Computed values

r²SCAN on HSE06 geometries predicts that Mn on Ga's site next to interstitial N in wurtzite GaN (P63mc) (charge +1, spin 2, about Cs symmetry, nucleus: Ga with 4 N at 1.89 to 1.91 Å, 3.54 Å from the atom with the most spin) (remark: a state with opposed spins is lower; not HSE06's ground state; the isotropic part lacks core polarization; in a test radical the isotropic part was over 25% off the all-electron value) has an A_iso(⁶⁹Ga) of -11.9 MHz and a Ga-69 dipolar hyperfine constant A_dip (A∥ = A_iso + 2A_dip) of -0.89 MHz.